Computed values

At the r2SCAN meta-GGA level, the (112) surface of SrIr2GaSi (P4/nmm) shows a workfunction of 3.72 eV.
At the AMSET (on r2SCAN's bands) level, Cu2BaO2 (I41/amd) shows a photodiode electron mobility μn of 32.2 cm2/V·s and a photodiode hole mobility μh of 3.9 cm2/V·s.